gas-phase reaction P(NMe2)3 → P(NMe2)2 + NMe2 by a collision-limit estimate on r2SCAN-D4//PBE0-D3(BJ) (remark: not checked against measurements) => maximum possible log10 k∞ at 200 °C, k∞ in s⁻¹ -7.4, maximum possible log10 k∞ at 300 °C, k∞ in s⁻¹ -2.5, maximum possible log10 k∞ at 400 °C, k∞ in s⁻¹ 0.9